We ran MACE-MPA-0 (machine-learned potential) on ordered Cd0.8Hg0.2Te in #119 and found that its bulk modulus is 34 GPa. We ran HSE06 on the HfTi2Si2 (101) surface in #127 (6.0 Å film) and found that its density of states within about 0.2 eV of the Fermi level is 0.412 states/eV per atom. We ran HSE06 on substitutional Pd on the Pt site (site 2 of 3) in RhPt3Zn4 in #123 (8.33% Pd) and found that its density of states within about 0.4 eV of the Fermi level is 0.168 states/eV per atom. When Y2ScInN in #123 is calculated with LDA, the theoretical band gap is 0.00 eV. When a neutral N interstitial in Co3Ga2Al in P4/mmm (24-atom cell) is calculated with r2SCAN, the density of states within about 0.4 eV of the Fermi level is 0.398 states/eV per atom, the spin polarisation near the Fermi level is 25.98 %, the net spin moment of the cell is 6.3 μB and the largest spin moment on one atom is 0.864 μB. When a 2D slab of USb2O6 in #12 (2 layers) is calculated with r²SCAN+D3(BJ), the theoretical band gap is 1.86 eV. When the (10-11) surface of Y2Ni2Se in R-3m (13.4 Å film) is calculated with PBEsol, the surface energy is 1.53 J/m². We ran PBEsol on the Fe3B4 (010) surface in #71 (5.9 Å film) and found that its surface energy is 3.00 J/m². When the La6Co2Pd (11-20) surface in #162 (3.5 Å film) is calculated with HSE12s, the work function is 2.74 eV. We ran HSE06 on substitutional Se on the Be site in orthorhombic BeSiN2 in #33 (1 in 8) and found that its lattice constant a is 5.053 Å, its lattice constant b is 5.863 Å, its lattice constant c is 4.744 Å, its mean distance from the doped site to its 4 nearest neighbours is 2.161 Å and its change in volume per atom is 6.088 %. When the (11-20) surface of CsBr3 in R-3m (16.0 Å film) is calculated with PBEsol, the ionization potential is 6.17 eV. We ran PET-OMAD-S (machine-learned potential) on P substituting for N (next to 1 Al, 4 Sc and 1 Y) in YSc2AlN4 in Cmmm (1 in 16) and found that its substitution energy is 3.21 eV. When a neutral vacant Sn site (12-fold site) in LaRhSn5 in #123 (28-atom cell) is calculated with HISS, the density of states within about 0.4 eV of the Fermi level is 0.365 states/eV per atom. We ran PBEsol on P substituting for Sb in Zr4Bi2Sb in I-42d (1 in 4) and found that its substitution energy is -1.02 eV. We ran LDA on SrAg3Al2 in #191 (remark: doubtful: it includes the strain energy of another functional's geometry) and found that its formation energy is -0.27 eV per atom. When substitutional Pt on the Hf site in cubic Hf3N4 (1 in 12) is calculated with r²SCAN+rVV10, the substitution energy is 7.88 eV. When TiNbMo6 in #123 is calculated with GAM, the density of states within about 0.4 eV of the Fermi level is 0.686 states/eV per atom. We ran PBEsol on neutral interstitial In in Y3Pt2AgIn3 in #157 (27-atom cell) and found that its density of states within about 0.4 eV of the Fermi level is 0.423 states/eV per atom. We ran GAM on Ta4Al5 in #139 and found that its density of states within about 0.4 eV of the Fermi level is 0.417 states/eV per atom. When IrNi6Ag in #69 is calculated with BEEF-vdW, the theoretical band gap is 0.00 eV. When a neutral Zn vacancy in WPt6Zn in P4/mmm (32-atom cell) is calculated with r2SCAN, the mean outward shift of the defect site's first shell of neighbours is -0.017 Å and the largest shift of a host atom is 0.046 Å. When Ba4Sr8Mg3In in I4mm is calculated with HISS+SOC, the theoretical band gap is 0.00 eV. When the Au3In3BiSb2 (11-20) surface in #156 (9.3 Å film) is calculated with r2SCAN, the work function is 4.33 eV. We ran AM05 on a neutral vacant Sc site in Ba3Sc2NbO9 in #164 (30-atom cell, from the pure elements) (remark: doubtful: it includes the strain energy of another functional's geometry) and found that its formation energy is 14.15 eV. We ran PBEsol on Pt substituting for Al (next to 2 Co and 6 Ru) in Ru2CoAl3 in Fmmm (1 in 12) (remark: doubtful) and found that its substitution energy is 1.58 eV. We ran r2SCAN on substitutional La on the Sr site in Cs2SrMgBr6 in #225 (25% La) and found that its lattice constant a is 11.32 Å, its mean distance from the doped site to its 6 nearest neighbours is 2.995 Å and its change in volume per atom is 0.278 %. When the SrZrO3 (001) surface in #15 (11.1 Å film) is calculated with SevenNet-l3i5 (machine-learned potential), the surface energy is 0.85 J/m². When the Pd5Ag (110) surface in #123 (11.7 Å film) is calculated with LDA (remark: doubtful: it includes the strain energy of another functional's geometry), the surface energy is 1.97 J/m². We ran r²SCAN+rVV10 on a neutral La antisite on the Ba site in Ba2LaRuO6 in #148 (30-atom cell, from the pure elements) (remark: not the ground state; doubtful: it includes the strain energy of another functional's geometry) and found that its formation energy is -1.13 eV. We ran r²SCAN+rVV10 on the (11-20) surface of FePt2Ni2 in R3m (5.3 Å film) and found that its net magnetic moment is 1.12 μB per atom. We ran HISS on the ordered AlP0.25As0.25Sb0.5 (11-20) surface in #156 (6.2 Å film) (remark: doubtful: it includes the strain energy of another functional's geometry) and found that its surface energy is 0.69 J/m². When ordered Cs2As0.5P2.5 in #8 is calculated with vdW-DF3-opt1, the volume is 34.8 Å³ per atom.